- hexagonal AlBe in P-6m2, at 2 GPa: DFT (PBE) computed bandgap 0.00 eV
- hexagonal BrF2La2N in P-6m2: HSE06@PBE (remark: doubtful) computed bandgap 4.85 eV